open-framework Si (Si24) by GLLB-SC => mean electron effective mass 0.31 m_e; vs observed: Si (phase not stated): electron mass 0.19 m_e (lowest value of the anisotropic mass)
VHfSSe3 (space group P3m1), +1% strain along the [1-100] axis, no transverse cell relaxation by PBE+D3(BJ) => net magnetic moment 0.2 μB/atom
MgSO4 (space group I-4) by PBE => theoretical smallest direct gap 5.538 eV
CrMo6WN8 (space group Pm), biaxially strained by -2% in the (001) plane by LDA => density of states within about 0.4 eV of the Fermi level 0.437 states/eV per atom, energy relative to the unstrained cell 19.61 meV/atom, mean in-plane stress, positive in tension -16.93 GPa